First-principles data

Crystal & System & Method & Remark & Result \\
\hline
Al0.67Sc0.33N (wurtzite), Ga content 25% of cation sites & zero stress, single Al20Sc16Ga12N48 SQS, homogeneous polarization switching via the nonpolar h-BN-like phase & DFT (r2SCAN) & not checked against measurements & ferroelectric switching energy barrier 147.7 meV per formula unit; E_reversed − E_initial (dopants fixed in place) 0.4 meV per formula unit \\
wurtzite Al0.75Sc0.25N with Y on 16.7% of the cation sites & (0001) film at 0% biaxial strain, one quasi-random Al28Sc12Y8N48 cell, lowest unconstrained path found for polarization reversal in 48 formula units & DFT (r2SCAN) & not checked against measurements & ferroelectric switching energy barrier 47.2 meV per formula unit \\
Bi-doped polar orthorhombic HfO2 (Pca2₁) with Bi on 6.25% of cation sites and charge-compensating vacancies on 1.56% of O sites & zero stress, one Hf30Bi2O63 SQS supercell, best unconstrained minimum-energy path found for switching 32 f.u. & r²SCAN+rVV10 & not checked against measurements & ferroelectric switching energy barrier 50.9 meV per formula unit \\
Er-doped polar orthorhombic HfO2 (Pca2₁) with Er on 12.5% of cation sites and charge-compensating vacancies on 3.12% of O sites & no applied stress, one quasirandom Hf28Er4O62 supercell, single-domain homogeneous reversal by way of the T phase (P4_2/nmc) & DFT-PBEsol & not checked against measurements & ferroelectric switching energy barrier 36.9 meV per formula unit; E_reversed − E_initial (dopants fixed in place) 32.1 meV per formula unit; spontaneous polarization Ps (half the switched charge along c) 38.5 μC/cm² \\
w-ZnO containing uncompensated V_O at 6.25% of the O sites & mechanically free, Zn48O45 cell, lowest of the unconstrained pathways found for reversing the polarization of 48 formula units & HSE06 on r²SCAN+rVV10 geometries & not checked against measurements & ferroelectric switching energy barrier 51.6 meV per formula unit \\
Y-doped polar orthorhombic Hf0.5Zr0.5O2 (Pca2₁) with Y on 6.25% of cation sites and charge-compensating vacancies on 1.56% of O sites & +3% biaxially strained (111) film, disorder represented by a single Hf15Zr15Y2O63 SQS, concerted polarization flip via Pbcm as the oxygens pass between cations from one side of their plane to the other & DFT (LDA) & not checked against measurements & ferroelectric switching energy barrier 170.6 meV per formula unit; E_reversed − E_initial (dopants fixed in place) -6.6 meV per formula unit; spontaneous polarization Ps (half the switched charge along c) 73.2 μC/cm² \\
Ca-doped polar orthorhombic HfO2 (Pca2₁) with Ca on 3.12% of cation sites and charge-compensating vacancies on 1.56% of O sites & Hf31CaO63 SQS (one configuration), (001) film strained biaxially by -2%, collective polarization reversal with role reversal of polar and spacer layers & DFT (r2SCAN) & not checked against measurements & ferroelectric switching energy barrier 80.7 meV per formula unit; E_reversed − E_initial (dopants fixed in place) 23.5 meV per formula unit; spontaneous polarization Ps (half the switched charge along c) 54.3 μC/cm² \\
orthorhombic Pca2_1 Hf0.5Zr0.5O2 with Y and Gd on 6.25% and 6.25% of the cation sites and compensating V_O on 3.12% of the O sites & zero stress, one Hf14Zr14Y2Gd2O62 SQS supercell, best unconstrained minimum-energy path found for switching 32 f.u. & HSE06 on r²SCAN+rVV10 geometries & not checked against measurements & ferroelectric switching energy barrier 71.4 meV per formula unit \\
polar o-HfO2 (Pca2_1) with a cation sublattice that is 12.5% Ta and 3.12% vacant, the vacancies compensating the Ta & no applied stress, one quasirandom Hf27Ta4O64 supercell, single-domain homogeneous reversal, Pbcm-mediated, O crossing from one side of the cation planes to the other & DFT (LDA) & not checked against measurements & ferroelectric switching energy barrier 157.9 meV per formula unit; E_reversed − E_initial (dopants fixed in place) -2.0 meV per formula unit; spontaneous polarization Ps (half the switched charge along c) 66.5 μC/cm² \\
Sr-doped polar orthorhombic HfO2 (Pca2₁) with Sr on 3.12% of cation sites and charge-compensating vacancies on 1.56% of O sites & 0% biaxially strained (001) film, disorder represented by a single Hf31SrO63 SQS, concerted polarization flip along the tetragonal pathway & DFT (r2SCAN) & not checked against measurements; the tetragonal structure is distorted & ferroelectric switching energy barrier 74.0 meV per formula unit; E_reversed − E_initial (dopants fixed in place) 28.3 meV per formula unit; spontaneous polarization Ps (half the switched charge along c) 47.5 μC/cm² \\
La-doped polar orthorhombic Hf0.5Zr0.5O2 (Pca2₁) with La on 6.25% of cation sites and charge-compensating vacancies on 1.56% of O sites & +3% biaxially strained (111) film, disorder represented by a single Hf15Zr15La2O63 SQS, concerted polarization flip via Pbcm as the oxygens pass between cations from one side of their plane to the other & DFT (r2SCAN) & not checked against measurements & ferroelectric switching energy barrier 169.6 meV per formula unit; E_reversed − E_initial (dopants fixed in place) 3.1 meV per formula unit; spontaneous polarization Ps (half the switched charge along c) 79.6 μC/cm² \\
polar orthorhombic (Pca21) HfO2 with V on 3.12% of the cation sites and N on 1.56% of the anion sites & stress-free, one quasi-random Hf31VO63N cell, uniform polarization reversal with oxygen crossing the cation planes, through Pbcm & HSE06 on r²SCAN+rVV10 geometries & not checked against measurements & ferroelectric switching energy barrier 192.0 meV per formula unit \\
Hf0.5Zr0.5O2:Ti (Pca2₁, Ti on 6.25% of cation sites) & Hf15Zr15Ti2O64 SQS (one configuration), (111) film strained biaxially by 0%, collective polarization reversal with role reversal of polar and spacer layers & DFT (r2SCAN) & not checked against measurements; another path to the same state is lower & ferroelectric switching energy barrier 49.8 meV per formula unit \\
ZrO2:Ti (Pca2₁, Ti on 6.25% of cation sites) & -3% biaxially strained (001) film, disorder represented by a single Zr30Ti2O64 SQS, concerted polarization flip via Pbcm as the oxygens pass between cations from one side of their plane to the other & DFT-PBEsol & not checked against measurements & ferroelectric switching energy barrier 82.5 meV per formula unit; E_reversed − E_initial (dopants fixed in place) 0.2 meV per formula unit; spontaneous polarization Ps (half the switched charge along c) 63.3 μC/cm² \\
w-Al0.75Sc0.25N with Mg at 6.25% of the metal sites and charge-balancing vacancies at 2.08% of the N sites & zero stress, one Al33Sc12Mg3N47 SQS supercell, best unconstrained minimum-energy path found for switching 48 f.u. & DFT (r2SCAN) & not checked against measurements & ferroelectric switching energy barrier 63.9 meV per formula unit \\
wurtzite AlN doped with O (6.25% of anion sites), charge-compensated by cation vacancies (2.08% of cation sites) & stress-free Al47N45O3 supercell, coherent polarization reversal via the layered hexagonal structure & DFT (LDA) & not checked against measurements & ferroelectric switching energy barrier 175.4 meV per formula unit; E_reversed − E_initial (dopants fixed in place) 0.0 meV per formula unit \\
polar orthorhombic (Pca21) Hf0.5Zr0.5O2 with Si on 3.12% of the cation sites & stress-free, one quasi-random Zr16Hf15SiO64 cell, uniform polarization reversal through the tetragonal structure & HSE06 on r²SCAN+rVV10 geometries & not checked against measurements & ferroelectric switching energy barrier 20.9 meV per formula unit \\
Y,Ta-codoped polar orthorhombic Hf0.5Zr0.5O2 (Pca2₁) with 3.12% Y and 3.12% Ta on the cation sites & no applied stress, one quasirandom Hf15Zr15YTaO64 supercell, single-domain homogeneous reversal by way of the T phase (P4_2/nmc) & HSE06 on r²SCAN+rVV10 geometries & not checked against measurements & ferroelectric switching energy barrier 54.6 meV per formula unit \\
wurtzite AlN with Y on 16.7% of the cation sites & (0001) film at 0% biaxial strain, one quasi-random Al40Y8N48 cell, lowest unconstrained path found for polarization reversal in 48 formula units & DFT (r2SCAN) & not checked against measurements & ferroelectric switching energy barrier 56.4 meV per formula unit \\
Yb-doped polar orthorhombic Hf0.5Zr0.5O2 (Pca2₁) with Yb on 6.25% of cation sites and charge-compensating vacancies on 1.56% of O sites & no applied stress, one quasirandom Hf15Zr15Yb2O63 supercell, single-domain homogeneous reversal, Pbcm-mediated, O crossing from one side of the cation planes to the other & DFT-PBEsol & not checked against measurements & ferroelectric switching energy barrier 151.7 meV per formula unit; E_reversed − E_initial (dopants fixed in place) 3.0 meV per formula unit; spontaneous polarization Ps (half the switched charge along c) 66.3 μC/cm² \\
polar orthorhombic (Pca21) ZrO2 with Sr on 3.12% of the cation sites and compensating vacancies on 1.56% of the O sites & (001) film at -3% biaxial strain, one quasi-random Zr31SrO63 cell, uniform polarization reversal with the polar and spacer layers swapping roles & r²SCAN+rVV10 & not checked against measurements & ferroelectric switching energy barrier 56.8 meV per formula unit; E_reversed − E_initial (dopants fixed in place) 31.5 meV per formula unit; spontaneous polarization Ps (half the switched charge along c) 58.4 μC/cm² \\
Ga0.75Sc0.25N (wurtzite), Y content 16.7% of cation sites & zero stress, one Ga28Sc12Y8N48 SQS supercell, best unconstrained minimum-energy path found for switching 48 f.u. & DFT (LDA) & not checked against measurements & ferroelectric switching energy barrier 58.4 meV per formula unit \\
AlN (wurtzite), La content 8.33% of cation sites & ε = -1% (biaxial), (0001) film, Al44La4N48 SQS supercell, collective wurtzite-to-wurtzite inversion via the layered-hexagonal geometry & r²SCAN+rVV10 & not checked against measurements & ferroelectric switching energy barrier 504.2 meV per formula unit; E_reversed − E_initial (dopants fixed in place) 0.8 meV per formula unit; spontaneous polarization Ps (half the switched charge along c) 132.0 μC/cm² \\
w-GaN with Zn at 6.25% of the metal sites and charge-balancing vacancies at 2.08% of the N sites & zero stress, one Ga45Zn3N47 SQS supercell, best unconstrained minimum-energy path found for switching 48 f.u. & r²SCAN+rVV10 & not checked against measurements & ferroelectric switching energy barrier 110.1 meV per formula unit \\